At the PBE level, Co3Mn2Ni3 in Pmm2 shows a DOS near EF (about ±0.2 eV) of 1.464 states/eV per atom, a spin polarization near the Fermi level of 47.68 % and a largest local magnetic moment (spin contribution) of 2.394 μB.
According to PBEsol, MoCSi in I4mm (-0.8% biaxial strain in the (001) plane) has a DOS near EF (about ±0.2 eV) of 0.406 states/eV per atom, an average Fermi velocity of 4.869 10⁵ m/s, an E(ε) − E(0) of 1.722 meV/atom and a mean in-plane stress σ∥ (positive = tensile) of -3.139 GPa.
At the PBEsol level, Pb2BiNbO6 in P4/mmm (at 4 GPa) shows a DOS near EF (about ±0.2 eV) of 0.226 states/eV per atom.
At the WC level, A15 AuTa3 in Pm-3n shows a DOS near EF (about ±0.2 eV) of 1.391 states/eV per atom.
According to PBE, ordered Hf0.5Zr0.5W0.5Mo1.5 in R3m (-3% (0001) biaxial strain) has a DOS near EF (about ±0.2 eV) of 0.491 states/eV per atom.
At the r2SCAN level, Ag2Sc2Sn in P4/mbm shows a DOS near EF (about ±0.2 eV) of 0.425 states/eV per atom.
At the PBEsol level, CoNi2Pt in Pmm2 shows a DOS near EF (about ±0.2 eV) of 1.328 states/eV per atom, an average Fermi velocity of 2.200 10⁵ m/s, a spin polarization near the Fermi level of -71.39 % and a largest local magnetic moment (spin contribution) of 1.887 μB.
At the r2SCAN level, MnOsScV in F-43m (remark: doubtful) shows a DOS near EF (about ±0.2 eV) of 0.718 states/eV per atom, an average Fermi velocity of 4.330 10⁵ m/s, a spin polarization near the Fermi level of -34.42 % and a largest local magnetic moment (spin contribution) of 3.356 μB.
According to WC, CNNbZr in P4/mmm (under uniaxial strain of -1.5% in the [001] direction, other dimensions fixed) has a DOS near EF (about ±0.2 eV) of 0.355 states/eV per atom, an average Fermi velocity of 7.915 10⁵ m/s, an E(ε) − E(0) of 6.117 meV/atom and a uniaxial stress (+ tensile, − compressive) of -11.23 GPa.
According to PW91, NiAs-type NbS in P63/mmc has a DOS near EF (about ±0.2 eV) of 1.325 states/eV per atom and an average Fermi velocity of 2.849 10⁵ m/s.
According to WC, Pd2GeSi in Pmc21 has a DOS near EF (about ±0.2 eV) of 0.273 states/eV per atom.
At the PW91 level, GePt2 in P63/mmc (remark: doubtful: the k-mesh, or the interpolation on it, may be too coarse) shows a DOS near EF (about ±0.2 eV) of 0.524 states/eV per atom.